First-principles data

- IrSi [Pnma], 0.2 at.% Ir-rich: r2SCAN + dilute-defect thermodynamics (remark: this method missed its lab check on diffusion in compounds; the perfect crystal would probably distort at 0 K; a lower path may exist; the crystal distorts easily, so it may depend on the cell; may not be converged with the cell's size) sum of effective vacancy formation and migration energies for Ir vacancy diffusion along b at 300 °C 5.67 eV, Arrhenius activation energy of Db for the Si antisite-vacancy pair at 300 °C, including defect formation and migration 10.32 eV, Q_eff for b-axis diffusion via divacancies at 300 °C, E_f + Em 4.71 eV